Computed values

CdIn4Sn4 in Cm by SevenNet-0 (machine-learned potential) -> volume per atom 28 Å³ per atom
Zr3O in P6322, Co substituting for Zr, 1 in 18 by r²SCAN+rVV10 -> density of states within about 0.4 eV of the Fermi energy 0.639 states/eV per atom, spin polarization near the Fermi level 0.16 %, net spin magnetisation per cell 1.278 μ_B, maximum local spin moment 1.741 μ_B
(100)-oriented TaMo8 surface in I4/mmm, 9.4 Å film by DFT (PBEsol) -> surface formation energy 3.7 J/m²
ScAl2CNO in R-3m, oxygen-site chlorine, 1 in 8 by DFT-LDA -> calculated gap between the highest occupied and lowest unoccupied levels 0.000 eV
Gd3CuSnS7 in P6_3, neutral gadolinium vacancy, 24-atom cell, from the pure elements by DFT (PBEsol) -> E_form 8.0 eV
PdSe2, (11-20) film, about 8 Å thick, with Mo for the outermost Pd by SOGGA -> density of states within about 0.2 eV of the Fermi energy 0.700 states/eV per atom
(11-20)-oriented Pt2Pd7 surface in P-31m, 7.1 Å film by EAM (force field) -> surface formation energy 1.9 J/m²
HfCo4Zn8 in C2/m by BEEF-vdW -> density of states within about 0.4 eV of the Fermi energy 0.691 states/eV per atom, spin polarization near the Fermi level -30.16 %, maximum local spin moment 1.118 μ_B